First-principles data

Q: What does r2SCAN+rVV10 give for the band of the symmetric N-H stretch of weakly hydrogen-bonded NH2 bonded to Hf (one mode per cell) at the reacting site before the step N-H* + N-Hf(NH2)3* → (N)2Hf(NH2)2* + NH3 (earlier: HfCl4 binds at N-H and loses Cl as HCl, then NH3 replaces the grafted group's Cl with NH2, releasing HCl (three times)) on AlN(10-10), with one NH2 on each top Al and one H on each top N (0.9 nm² cell)?
A: The average length of the stretching bonds is 1.015 Å, the bond-projected interatomic force constant in Cartesian coordinates is 40.6 eV/Å² and the HB length (H...N) is 2.43 Å.

Q: What does r2SCAN molecular dynamics give for the recoil ejection of HfCl from the surface of hydroxylated monoclinic HfO2(001), with 7.6 bridging OH per nm², then modified (OH replaced by Cl: 5.7 per nm²) (kick along the outward normal to the group HfCl as a whole with ligands that it shared with its neighbours, which has 4 Hf-O, 1 Hf-Cl and 1 Cl-Hf bonds to the surface and whose Hf lies 2.52 Å below the highest atom, 1.06 nm² cell at 0 K, one trajectory after a recoil of 13.77 eV, the departing fragment being the kicked atoms with any ligands that hung on them, less any that have broken away) (remark: may be off, as the trajectory didn't conserve energy well)?
A: The local magnetic moment of the ejected fragment (atomic spheres) at 247.3 fs is 0.00 Bohr magnetons, the local magnetic moment of the ejected fragment (atomic spheres) at 414.84 fs is 0.00 Bohr magnetons and the local magnetic moment of the ejected fragment (atomic spheres) at 575.34 fs is 0.00 Bohr magnetons.

Q: What does HSE give for an Al atom (bonded to 3 O at 1.73 to 1.74 Å and 1 Cl at 2.18 Å; bonded to the added Cl; 3.9 Å into the amorphous Al2O3 from the interface) at an O vacancy with added Cl (charge +1; 2.1 Å into the amorphous Al2O3 from the interface) in a stack of amorphous Al2O3 film on amorphous InGaZnO4 (remark: one small model of the interface; includes a wider rearrangement of the stack)?
A: The ground-state IAO charge of Al is 1.28 e.

Task: estimate the RPBE result for Ag on the Al site at the (112)[1-10] symmetric tilt grain boundary in θ-CuAl2 (one solute atom per 0.83 nm²) (remark: not checked against measurements; the fracture surfaces are metastable).
Answer: Rice-Wang change in work of separation per solute atom, solute at its most stable site on either fracture surface (negative if embrittling) -0.27 eV

Q: What does DD-PBE0 on HSE06 geometries give for Y(Al)–Y(Al) in α-alumina (R-3c) (charge +1, spin 1/2, about C1 symmetry, nucleus: Al with 6 O at 1.82 to 2.01 Å, 2.01 Å from the atom with the most spin)?
A: The aluminum-27 nuclear quadrupole coupling eQV_zz/h is 7.11 MHz and the Voronoi atomic spin population ρ is 0.002 electrons.

Task: estimate the HSE06 on r2SCAN geometries result for an O atom (bonded to 1 In and 2 Ga; to 2 In and 2 Ga without the defect; 2.36 Å from the defect) at interstitial H (charge -1; as a hydroxyl; nearest metals Ga at 2.5 Å, Zn at 2.7 Å, In at 2.7 Å, Ga at 3.0 Å and In at 3.0 Å) in amorphous In-Ga-Zn oxide (In:Ga:Zn = 1:4:1) (remark: such values missed their lab check; a learned potential made the glass; it may ionize in a larger cell; metals trap two of the electrons, and in HSE06 such forms are almost never as stable as charge +1; includes a lasting rearrangement of the glass).
Answer: C_Q (e²qQ/h) of ¹⁷O 5.18 MHz

Task: estimate the harmonic transition-state theory on r2SCAN+rVV10//rev-vdW-DF2 result for the reaction Ir(C2H4)2(acac)* → Ir(C2H4)(acac)* + C2H4* on Ir(211) precovered with 2.2 Si per nm² (1.82 nm² cell, acac: acetylacetonate) (remark: the same calculation in rev-vdW-DF2 missed its lab check on clean surfaces' barriers; an adsorbed state may be short-lived; only an estimate, as no saddle converged; may be too fast, as any rise to the separated fragments isn't counted).
Answer: log10 kf(200 °C) in s⁻¹ 5.9, log10 kf(300 °C) in s⁻¹ 7.1 and log10 kf(400 °C) in s⁻¹ 7.9

Q: What does LAK ΔSCF on r2SCAN geometries give for an O atom (neighbours Ga at 1.92 Å (which has 4 O), In at 2.12 Å (5 O), Zn at 2.19 Å (4 O), In at 2.29 Å (4 O); 2.54 Å from the defect) at an O vacancy holding one H (charge -1; as H on metal; the missing O was bonded to 3 In and 1 Zn; nearest metals In at 1.7 Å, Zn at 1.7 Å, In at 2.1 Å, In at 2.5 Å and Ga at 3.6 Å) in amorphous InGaZnO4 (a-InGaZnO4) (remark: not checked against measurements; a learned potential made the glass; it may ionize in a larger cell; metals trap two of the electrons, and in HSE06 such forms are almost never as stable as charge +1; without the cell's charged background, about 0.2 eV higher per unit of positive charge)?
A: The O 1s core-level binding energy shift relative to the O average in the defect-free film is 0.16 eV.

Q: What does r2SCAN+rVV10 give for a free-standing (100) film of 6 cation layers cut from polar orthorhombic (Pca21) Hf0.5Zr0.5O2 (polar axis c, Hf and Zr in alternate planes, 1×2 cell, bare, doped with 1 Ce for Hf per 51 Å² cell, dopants in the outermost cation layer at the face with the lower vacuum level before doping) (remark: this method missed its lab check; the doped film is only metastable; includes a lasting rearrangement of the host)?
A: The Ce segregation energy relative to the film center, negative when favorable is -0.889 eV per Ce.

Q: What does HISS give for P_Si near the Si4O5N2/Si(001) interface (1.6 Å into the amorphous Si4O5N2 from interface 2, at a site bonded to 1 N + 3 O, Fermi level at the VBM of Si, against black P and Si) (remark: one site in one model; includes a wider rearrangement of the stack; not checked against measurements)?
A: The formation energy for a defect charge of 0 is 3.93 eV and the formation energy for a defect charge of -1 is 5.67 eV.

Q: What does ωB97M-V//r2SCAN+rVV10 give for the reaction Sn(NH2)2* + 2 F* → Sn vacancy + SnF2(NH2)2(g) at a top Sn atom (originally bonded to 6 F) on SnF4(001) (1.65 nm² cell) (remark: not checked against measurements)?
A: The energy change on desorption of the etch product is 4.86 eV.

Q: What does r²SCAN give for Pd migration by the vacancy mechanism in NbN (P-6m2) (on Nb's site, paired with a vacancy of Nb) (remark: not checked against measurements; activation energies built on it missed their lab check)?
A: The in-plane migration barrier, (001) plane is 2.15 eV, the upper limit on the migration energy for diffusion in all three dimensions is 3.24 eV and the peak energy of the highest impurity–vacancy exchange step, measured from the most strongly bound impurity–vacancy pair is 1.78 eV.

Q: What does r²SCAN give for Vac(B)–Si(B) in zinc-blende boron nitride (in its lowest form at each charge) (remark: not checked against measurements)?
A: The (0/−1) charge transition level above the VBM is 1.67 eV, the pressure coefficient of the energy separation from the VBM up to the (0/-1) level is 3 meV/GPa and the pressure coefficient of the (0/-1) transition level relative to the conduction band, as depth below the CBM is 1 meV/GPa.

Q: What does r2SCAN+rVV10 give for CoCp2 adsorbed on bare θ-TaN(0001), ending in Ta (coverage 1.12 per nm², intact) (remark: this method missed its lab check; partly dissociated, with a bond stretched by over 18%; the surface is metastable, as it has a lower form)?
A: The electronic adsorption energy ΔE_ads, exothermic negative is -7.44 eV.

Q: What does binary-encounter-Bethe (BEB) theory on G0W0 levels//ωB97X-D3(BJ) give for gaseous Ti(OMe)4(AsH3) (name: (arsine)tetramethoxotitanium) (remark: not checked against measurements)?
A: The ⟨σ_ion v⟩ for Maxwellian electrons at kT_e = 2 eV is 6.9e-16 m³/s, the ⟨σ_ion v⟩ for Maxwellian electrons at kT_e = 3 eV is 5.8e-15 m³/s, the ⟨σ_ion v⟩ for Maxwellian electrons at kT_e = 5 eV is 3.8e-14 m³/s and the ⟨σ_ion v⟩ for Maxwellian electrons at kT_e = 10 eV is 2e-13 m³/s.

Q: What does PBEsol ΔSCF on r2SCAN+rVV10 geometries give for an N atom (bonded to 2 C and Hf, and to Si of the surface; one of 2 alike) of intact adsorbed HfCp(NMe2)3 on p(2×2) asymmetric-dimer reconstruction of clean Si(100) (coverage 0.85 per nm²) (remark: not checked against measurements; partly dissociated, with a bond stretched by over 18%)?
A: The N 1s core-level shift (CLS) vs. N bonded to 2 C and Hf in gas-phase CpHf(NMe2)3, averaged over 3 such atoms is 1.54 eV.

Q: What does r²SCAN give for Ge:Hf0.75Zr0.25O2 in the non-polar Pbcn phase, 6.25% Ge on cation sites (stress-free, one quasi-random Hf23Zr7Ge2O64 cell) (remark: not checked against measurements)?
A: The E − E_Pca2_1 is 1.0 meV per formula unit.

Task: estimate the PBE0-D3(BJ) on r2SCAN+rVV10 geometries result for the reaction Al-O + HBr → Al-Br + H-O of one molecule with one Al-O bond in non-crystalline Al2SiO5 (at one 2.09 Å bond picked for a low transition state, with the attacked Al bonded to 5 O, and the leaving O to 1 Si and 2 Al at angles of 92° and 132° to the bond) (remark: not checked against measurements; a learned potential made the glass; the search is unsure in glasses with a metal).
Answer: reactant complex energy with respect to the isolated molecule and the empty glass -0.62 eV

Q: What does harmonic transition-state theory on rev-vdW-DF2 give for the surface reaction Al(CH3)3F* + ZrF3* → Al(CH3)2F* + Zr(CH3)F3* on Al-terminated D0_23-ZrAl3(110) (remark: this method missed its lab check on barriers; the saddle is only one stage's, and another may be higher; DFT didn't follow the whole path)?
A: The log10 of the forward rate constant in site⁻¹ s⁻¹ at 200 °C and unit coverages is 8.9, the log10 of the forward rate constant in site⁻¹ s⁻¹ at 300 °C and unit coverages is 9.7, the log10 of the forward rate constant in site⁻¹ s⁻¹ at 400 °C and unit coverages is 10.2 and the log10 of the backward rate constant in site⁻¹ s⁻¹ at 300 °C and unit coverages is 1.8.

Q: What does ωB97M-V//ωB97X-D3(BJ) give for gaseous Sn(OEt)3 (name: triethoxotin) (remark: not checked against measurements)?
A: The adiabatic electron affinity Eea is 3.18 eV.

Q: What does HSE give for tetragonal P42/nmc Hf0.5Zr0.5O2 co-doped with Al on 3.12% of cation sites and H on 1.56% of anion sites (stress-free, one quasi-random Zr16Hf15AlO63H cell) (remark: not checked against measurements; the tetragonal cell is distorted, and is tetragonal only on average)?
A: The theoretical VBM–CBM gap (counting any defect levels) is 5.79 eV.

Q: What does LAK on r2SCAN geometries give for an O atom (neighbours Zn at 1.86 Å (which has 4 O), Zn at 1.95 Å (4 O), Zn at 1.99 Å (4 O), In at 2.45 Å (4 O); 3.61 Å from the defect) at an O vacancy with one H 2.1 Å away (charge -1; as H on metal; the missing O was bonded to 3 In; the metals nearest to the vacant site are In at 1.8 Å, In at 2.1 Å, In at 2.5 Å, In at 3.7 Å and In at 3.7 Å) in amorphous oxide with a metal composition of In:Ga:Zn = 3:1:2 (remark: such values missed their lab check; a learned potential made the glass; the structure isn't a minimum in HSE06; it may ionize in a larger cell; metals trap two of the electrons, and in HSE06 such forms are almost never as stable as charge +1)?
A: The C_Q (e²qQ/h) of ¹⁷O is 1.57 MHz and the η (EFG) is 0.69.

Task: estimate the HSE06 on r2SCAN geometries result for Li-doped CdTe (F-43m, 4.5×10²⁰ cm⁻³, 3.12% of Cd sites substituted) (periodic array of neutral dopants, at the undoped r2SCAN+rVV10 lattice, no spin-orbit coupling) (remark: not checked against measurements).
Answer: valence band maximum relative to the Fermi level 0.129 eV and E_CBM − EF 1.720 eV

Q: What does harmonic transition-state theory on rev-vdW-DF2 give for the reaction Ru(cymene)(chd)* → Ru(cymene)* + chd* on Ru(10-15) precovered with 5.9 O per nm² (1.69 nm² cell, chd: 1,3-cyclohexadiene, cymene: p-cymene) (remark: this method missed its lab check on clean surfaces' barriers; the layer rearranges into a higher form than its reference, and a lower one may exist; an adsorbate's ring lies on the surface, and has nearly left its metal; an adsorbed state may be short-lived; it may split as it lands; the barrier may be far too high, as the path may not begin at the reactant's lowest pose; the search may have missed a lower arrangement of the layer; may be too fast, as any rise to the separated fragments isn't counted)?
A: The log10 kf(200 °C) in s⁻¹ is 5.8, the log10 kf(300 °C) in s⁻¹ is 7.2 and the log10 kf(400 °C) in s⁻¹ is 8.1.

Task: estimate the r2SCAN with semicore states result for an O atom (bonded to 2 In and 2 Ga at 1.88 to 2.25 Å) in amorphous oxide with a metal composition of In:Ga:Zn = 2:1:2 (defect-free, quenched sample 7) (remark: such values missed their lab check; a learned potential made the glass).
Answer: C_Q (e²qQ/h) of ¹⁷O -2.00 MHz

Q: What does DD-PBE0 on HSE06 geometries give for Vac(O)–P(Si) in zircon-type hafnium silicate (charge 0, spin 1/2, about Cs symmetry, nucleus: Si with 4 O at 1.63 Å, 7.21 Å from the atom with the most spin) (remark: this charge is never the stable one)?
A: The Voronoi atomic spin population ρ is 0.002 electrons.

Q: What does rev-vdW-DF2 give for an ordered monolayer of the carboxylic acid C7H5F9O2 (R-COOH → RCOO* + ½ H2, R = 1H,1H,2H,2H-perfluorohexyl) on bare NiAl(110) surface (3.46 molecules per nm², 2 per cell) (remark: not checked against measurements)?
A: The grafting energy per molecule from the vapour onto the ungrafted surface (favourable when negative) is -1.81 eV, the areal reaction energy ΔE/A (uncoated surface and gas as reference, ΔE < 0 favorable) is -6.3 eV/nm² and the WF of the uncoated surface is 4.91 eV.

Task: estimate the G0W0@ωB97X-D3(BJ)//ωB97X-D3(BJ) result for gaseous IrOI2 (name: diiodooxoiridium) (remark: not checked against measurements).
Answer: ionisation energy of occupied level 1, counted from the highest, degenerate levels grouped 8.9 eV, ionisation energy of occupied level 2, counted from the highest, degenerate levels grouped 9.1 eV, ionisation energy of occupied level 3, counted from the highest, degenerate levels grouped 9.2 eV, ionisation energy of occupied level 4, counted from the highest, degenerate levels grouped 9.7 eV, ionisation energy of occupied level 5, counted from the highest, degenerate levels grouped 10.0 eV and ionisation energy of occupied level 6, counted from the highest, degenerate levels grouped 10.2 eV

Q: What does rev-vdW-DF2 give for CH3CH(C)NCHCNC(CH)CH2 adsorbed on the Ni(111) surface?
A: The adsorbate net charge from Bader charge analysis is -1.43 e.

Task: estimate the LDA on r2SCAN+rVV10 geometries result for a zero-bias MIM junction of FE Hf0.5Zr0.5O2(001) (Pca2_1) with W(110) on both sides (8 cation planes thick, ordered alloy, bcc W strained to fit the film, single domain, polarization counted from cubic fluorite, with Ge in place of all the outermost cations at its top interface, polarized toward the top interface) (remark: not checked against measurements; an interface reacted).
Answer: top-contact Schottky barrier for electrons minus that of the stoichiometric contact -0.52 eV

Task: estimate the r²SCAN result for N(O)–Mo(In) in bixbyite indium oxide (Ia-3) (in its lowest form at each charge) (remark: not checked against measurements).
Answer: ΔV_rel (q = +1, EF = EV) -3.4 Å3 and relaxation volume in charge state +1 with the Fermi level at the conduction band minimum 2.0 Å3

Q: What does rev-vdW-DF2 give for diffusion of the interstitial H in bulk C54 TiSi2 (remark: the same calculation in r2SCAN missed its lab check)?
A: The diffusion barrier is 0.41 eV.